Crystal  Symmetry  System  Functional  Result
Ag2TlRbTe2  P-3m1  P-3m1 configuration, 25% heteroatomic pairs  PET-OMAD-S (machine-learned potential)  mean atomic volume 30.7 A^3/atom
AlCdPdHf  F-43m  -  r2SCAN meta-GGA  calculated density 10.00 g/cm³; mean distance to the closest neighbouring atom 2.839 Å; a-axis length 6.556 Å; average Cd-site bond length (8 nearest neighbors) 2.839 Å
CdLaCsTe3  Cmcm  -  HSE06 hybrid DFT  calculated energy band gap 2.49 eV
SnSc4Se3  Cmmm  -  r2SCAN meta-GGA  Debye characteristic temperature from elastic data 362.1 K